Computed values

- a-InZnO (In:Zn = 2:1), 96 O atoms, defect-free, quenched sample 7: r²SCAN (remark: not checked against measurements; a learned potential made the glass) initial-state ΔBE(O 1s), avg. of the 5 atoms bonded to 2 In + 1 Zn vs. avg. of all O -0.02 eV, initial-state ΔBE(O 1s), avg. of the 26 atoms bonded to 2 In + 2 Zn vs. avg. of all O 0.04 eV, O 1s XPS binding energy shift from the all-O average (initial-state approximation, mean of the 13 sites coordinated to 3 In) -0.19 eV, initial-state ΔBE(O 1s), avg. of the 29 atoms bonded to 3 In + 1 Zn vs. avg. of all O -0.02 eV, O 1s XPS binding energy shift from the all-O average (initial-state approximation, mean of the 16 sites coordinated to 4 In) 0.15 eV, initial-state ΔBE(O 1s), avg. of the 5 atoms bonded to 1 In + 3 Zn vs. avg. of all O 0.01 eV
- hydrogenated amorphous silicon carbonitride (SiCN:H) with 21% H (modelled as Si46N32C26H28), reaction Si-H + HCl → Si-Cl + H2 of one molecule with one Si-H bond, at one 1.49 Å bond picked for a low transition state and for a low product, with the attacked Si bonded to 1 H, 2 N and 1 C, and the leaving H to 1 Si: r²SCAN on r²SCAN+rVV10 geometries (remark: barely checked against measurements; the glass is a bond-switching model; this glass's gap and easiest reactions may be those of defects; probably about 0.2 eV too low, to judge by coupled cluster on molecules) relative TS energy ΔE_TS (w.r.t. the gas-phase reactant and guest-free glass) 1.11 eV, E_act with respect to the molecule's most favorable state next to the bond 1.06 eV
- amorphous oxide with a metal composition of In:Ga:Zn = 4:2:3, O atom (bonded to 3 In and 1 Zn; 2.67 Å from the defect) at an O vacancy with one H 3.4 Å away (charge -1; as H on metal; the missing O was bonded to 1 In, 1 Ga and 2 Zn; the metals nearest to the vacant site are In at 1.4 Å, In at 2.1 Å, In at 2.1 Å, Zn at 3.0 Å and Ga at 3.4 Å): r²SCAN (remark: not checked against measurements; a learned potential made the glass; metals trap two of the electrons, and in HSE06 such forms are almost never as stable as charge +1; without the cell's charged background, about 0.2 eV higher per unit of positive charge; with the core hole its sign may differ) initial-state O 1s core-level binding energy shift relative to the O average in the defect-free film -0.26 eV, O 1s BE shift (initial state only, same atom, defective minus pristine) 0.09 eV
- pristine Re(0001), ordered monolayer of the thiol C6H6S (R-SH → RS* + ½ H2, R = phenyl), 4.36 molecules per nm², 2 per cell: BEEF-vdW on rev-vdW-DF2 geometries (remark: not checked against measurements) per-molecule reaction energy ΔE_r (from the uncoated surface and gaseous reactant, ΔE_r < 0 favorable) -1.74 eV, surface work function prior to functionalisation 5.23 eV
- hydrogen-terminated Si₀.₅Ge₀.₅(100) (2×1 reconstruction, one hydrogen atom at each end of every dimer), band of the antisymmetric C-H stretch of CH3 bonded to N (the lower in wavenumber of 2 such; 5 modes per cell) at the reacting site after the step Si-H* + Hf(NEtMe)4 → Si-Hf(NEtMe)3* + HNEtMe, 1.2 nm² cell: rev-vdW-DF2 (remark: one random arrangement of the alloy; the product may have lower forms) ω_harm (intensity-weighted mean) 2907 cm⁻¹
- amorphous oxide with a metal composition of In:Ga:Zn = 1:1:4, Zn atom (bonded to 4 O; 3.38 Å from the defect) at an O vacancy holding one H (charge -1; as H on metal; the missing O was bonded to 1 Ga and 2 Zn; nearest metals Zn at 1.4 Å, Ga at 1.8 Å, Zn at 2.0 Å, Zn at 3.4 Å and In at 3.6 Å): LAK on r²SCAN geometries (remark: such values missed their lab check; a learned potential made the glass; it may ionize in a larger cell; metals trap two of the electrons, and in HSE06 such forms are almost never as stable as charge +1; the sign means little, as η is near 1) nuclear quadrupole coupling constant C_Q of ⁶⁷Zn -14.6 MHz
- ZrI₂(ads) → ZrI(ads) + I(ads) on Al-terminated D023-ZrAl₃(110): harmonic transition-state theory on RPBE//rev-vdW-DF2 log10(k_f/s⁻¹) at 200 °C 6.8, log10(k_f/s⁻¹) at 300 °C 7.7, log10(k_f/s⁻¹) at 400 °C 8.4, log₁₀(k_−1/s⁻¹), reverse step, per site with θ = 1 for each reacting adsorbate, T = 300 °C 7.6
- CH₃CC* → CH₂CC* + H* on η2-CuAl(001) (Al/Cu-terminated, axis convention b < c < a): rev-vdW-DF2 (remark: not checked against measurements) reaction energy with each species adsorbed separately 0.06 eV